U2PN2 (space group I4/mmm)
functional: SevenNet-l3i5 (machine-learned potential)
C44: 4.30 GPa
polycrystalline Poisson's ratio ν (Hill average): 0.411

ordered Ga0.75Al0.25As0.75Sb0.25 (space group R3m)
functional: DFT (PBEsol)
C44: 33.16 GPa
polycrystalline Poisson's ratio ν (Hill average): 0.260
calculated Vickers hardness (empirical relation): 5.547 GPa
polycrystalline P-wave velocity: 4.758 km s⁻¹
shear sound speed (polycrystalline): 2.711 km s⁻¹
elastic-constant Debye temperature T_D: 310.2 K

La2CoPdC (space group P4/mmm)
functional: PET-OMat-S (machine-learned potential)
C44: 12.41 GPa
polycrystalline Poisson's ratio ν (Hill average): 0.349

NaLiTe (space group P4/nmm)
functional: PET-OMAD-S (machine-learned potential)
C44: 14.79 GPa
polycrystalline Poisson's ratio ν (Hill average): 0.245
polycrystalline P-wave velocity: 3.472 km s⁻¹
shear sound speed (polycrystalline): 2.017 km s⁻¹
elastic-constant Debye temperature T_D: 229.6 K

CaMgAu2 (space group P4/mmm)
functional: PET-OMAD-S (machine-learned potential)
C44: 35.20 GPa
polycrystalline Poisson's ratio ν (Hill average): 0.333
polycrystalline P-wave velocity: 3.221 km s⁻¹
shear sound speed (polycrystalline): 1.613 km s⁻¹
elastic-constant Debye temperature T_D: 198.5 K

ordered Mg0.8Zn0.2Ag (space group P4/mmm)
functional: PET-OMat-S (machine-learned potential)
C44: 47.81 GPa
polycrystalline Poisson's ratio ν (Hill average): 0.319
polycrystalline P-wave velocity: 3.978 km s⁻¹
shear sound speed (polycrystalline): 2.051 km s⁻¹
elastic-constant Debye temperature T_D: 260.8 K

ZrPtZn (space group P-62m)
functional: PET-OMAD-S (machine-learned potential)
C44: 71.49 GPa
ω_max(Γ) of the simulation cell: 217.8 1/cm
polycrystalline Poisson's ratio ν (Hill average): 0.334
polycrystalline P-wave velocity: 4.448 km s⁻¹
shear sound speed (polycrystalline): 2.220 km s⁻¹
elastic-constant Debye temperature T_D: 288.6 K

WRh4Pt4 (space group I4/mmm)
functional: MACE-MPA-0 (machine-learned potential)
C44: 145.0 GPa
polycrystalline Poisson's ratio ν (Hill average): 0.305
polycrystalline P-wave velocity: 4.982 km s⁻¹
shear sound speed (polycrystalline): 2.639 km s⁻¹
elastic-constant Debye temperature T_D: 356.4 K

Ru2PtNi (space group R3m)
functional: SevenNet-0 (machine-learned potential)
C44: 33.49 GPa
polycrystalline Poisson's ratio ν (Hill average): 0.419
polycrystalline P-wave velocity: 5.060 km s⁻¹
shear sound speed (polycrystalline): 1.885 km s⁻¹
elastic-constant Debye temperature T_D: 267.8 K

Pt2CuZn (space group R-3m)
functional: MACE-MPA-0 (machine-learned potential)
C44: 54.70 GPa
polycrystalline Poisson's ratio ν (Hill average): 0.356
polycrystalline P-wave velocity: 4.168 km s⁻¹
shear sound speed (polycrystalline): 1.973 km s⁻¹
elastic-constant Debye temperature T_D: 271.4 K

Sc2Ti2CBi2 (space group I4/mmm)
functional: PET-MAD-S 1.6 (machine-learned potential)
C44: 19.40 GPa
polycrystalline Poisson's ratio ν (Hill average): 0.306
polycrystalline P-wave velocity: 4.072 km s⁻¹
shear sound speed (polycrystalline): 2.155 km s⁻¹
elastic-constant Debye temperature T_D: 265.6 K

Cs2GeBr4ClI (space group I4mm)
functional: PET-OMat-S (machine-learned potential)
C44: 4.09 GPa
ω_max(Γ) of the simulation cell: 265.5 1/cm
Cs2GeCl5I–Cs2GeBr5I mixing energy (I4mm endmembers as reference): 1.300 meV atom⁻¹
polycrystalline Poisson's ratio ν (Hill average): 0.289
polycrystalline P-wave velocity: 1.768 km s⁻¹
shear sound speed (polycrystalline): 0.963 km s⁻¹